DFT results

hcp Mg / vdW-DF-C09 / D(E) averaged from about 0.2 eV below to about 0.2 eV above EF: 0.365 states/eV per atom
fcc Ca, at 1.5 GPa / LDA (remark: doubtful: the average over energy may be far from the value at the Fermi level itself, and can even change the other way) / D(E) averaged from about 0.2 eV below to about 0.2 eV above EF: 1.139 states/eV per atom
Hf2ZrTiN4 (P4mm) / PBEsol / D(E) averaged from about 0.2 eV below to about 0.2 eV above EF: 0.352 states/eV per atom / GH: 167.8 GPa / Young's modulus (Voigt–Reuss–Hill average): 418.8 GPa / elastic constant C11: 493.6 GPa / elastic constant C12: 226.9 GPa / elastic constant C13: 112.2 GPa
RbO2 (I4/mmm) / PBE+D3 / D(E) averaged from about 0.2 eV below to about 0.2 eV above EF: 2.049 states/eV per atom / average vF: 0.898 10⁵ m/s / GH: 7.15 GPa / Young's modulus (Voigt–Reuss–Hill average): 18.97 GPa / elastic constant C11: 28.75 GPa / elastic constant C12: 20.00 GPa
InTi3Ge (No. 221) / PBEsol / D(E) averaged from about 0.2 eV below to about 0.2 eV above EF: 1.004 states/eV per atom / GH: 41.46 GPa / Young's modulus (Voigt–Reuss–Hill average): 108.6 GPa / elastic constant C11: 259.2 GPa / elastic constant C12: 12.87 GPa / elastic constant C44: 15.75 GPa
CsCl-type AlSc / r²SCAN / D(E) averaged from about 0.2 eV below to about 0.2 eV above EF: 0.369 states/eV per atom / average vF: 5.055 10⁵ m/s / Drude ħω_p (rms average over x, y and z): 3.667 eV / (ρλ)_avg over directions: 19.63 10⁻¹⁶ Ω m²
full-Heusler Pd2LiSi / PBEsol / D(E) averaged from about 0.2 eV below to about 0.2 eV above EF: 0.420 states/eV per atom / average vF: 7.609 10⁵ m/s / GH: 46.77 GPa / Young's modulus (Voigt–Reuss–Hill average): 127.8 GPa / elastic constant C11: 184.9 GPa / elastic constant C12: 146.7 GPa
WVSi4 (No. 65), on the lattice of TaWSi4 / PBE / D(E) averaged from about 0.2 eV below to about 0.2 eV above EF: 0.343 states/eV per atom